Formula & Space group & System & Method & Calculated band gap E$_g$ [eV] \\
\hline
Cd$_4$ZnS$_5$ & #82 & - & r²SCAN & 1.69 \\
Li2MgZnN2 & R3m & - & LDA & 1.51 \\
Mo$_5$Ag & #10 & (1 0 0) face, thickness t = 5.3 Å & HISS & 0.00 \\
TlInF3 & I4/mmm & (100) surface, 8.6 Å film & HSE06 & 3.54 \\
Sc2HfP2 & P4/mbm & - & HSE12 & 0.00 \\
ThCl4 & I41/a & (100) surface, 9.7 Å film & HISS & 6.33 \\
Pd$_2$NiSiGe$_3$ & #8 & - & HSE12s & 0.00 \\
Ni$_8$InSn$_2$ & #71 & - & HSE06 & 0.00 \\